Simulation summary

Formula  Symmetry  System  Theory  Remark  Result
CoTe2  Pa-3  (210) surface  r2SCAN+rVV10  -  work function 4.88 eV
Hf<sub>2</sub>MnIn  P4/mmm  -  r²SCAN  -  largest atomic moment 0.23 μB; magnetisation 0.00 T; size of the spin polarisation at Fermi level 0.00 %; lead of parallel spins over the best other order -55 meV per magnetic atom
BaWC2  P1  -  r2SCAN+rVV10  -  volume 19.1 Å³ per atom
Sr3IrO5  C2/c  -  HSE  the magnetic order is undecided  largest atomic moment 0.51 μB; magnetisation 0.03 T; lead of parallel spins over the best other order 1 meV per magnetic atom